Calculated properties

Compound & Space group & System & Method & Result \\
\hline
orthorhombic CsRb$_{5}$Au$_{2}$Ge$_{8}$ & Pmm2, orthorhombic & -1.6% biaxial strain in the (001) plane & DFT (PBEsol) & d$_{max}$ from Cs to its first coordination shell 3.953 Å; ε$_{⊥}$ (normal to the (001) plane) 0.407 % \\
orthorhombic Cs$_{2}$LiVS$_{4}$ & Fddd, orthorhombic & - & DFT (PBEsol) & d$_{max}$ from Cs to its first coordination shell 3.821 Å \\
CsSrBr3 & Pnma & +3% biaxial strain in the (001) plane & DFT (PBE) & d$_{max}$ from Cs to its first coordination shell 4.107 Å; ε$_{⊥}$ (normal to the (001) plane) -3.684 % \\
CsO & Immm & -1% biaxial strain in the (100) plane & DFT (PBEsol) & d$_{max}$ from Cs to its first coordination shell 3.045 Å; ε$_{⊥}$ (normal to the (100) plane) 0.961 % \\
monoclinic Cs$_{2}$Sn$_{4}$Cl$_{5}$Br$_{5}$ & Cm, monoclinic & +1.2% uniaxial strain along [100] & DFT (PBE) & d$_{max}$ from Cs to its first coordination shell 3.947 Å; mean ε$_{trans}$ -0.184 % \\
orthorhombic Cs$_{2}$HgS$_{2}$ & Pbam, orthorhombic & +1.2% biaxial strain in the (010) plane & DFT (PBEsol) & d$_{max}$ from Cs to its first coordination shell 4.578 Å; ε$_{⊥}$ (normal to the (010) plane) -1.096 % \\
orthorhombic CsSnBr$_{2}$I & Amm2, orthorhombic & -2% uniaxial strain along [001] & DFT (PBEsol) & d$_{max}$ from Cs to its first coordination shell 4.225 Å; mean ε$_{trans}$ 0.676 % \\
CsCNS & Pnma & -0.5% biaxial strain in the (001) plane & DFT (PBEsol) & d$_{max}$ from Cs to its first coordination shell 3.338 Å; ε$_{⊥}$ (normal to the (001) plane) 0.384 % \\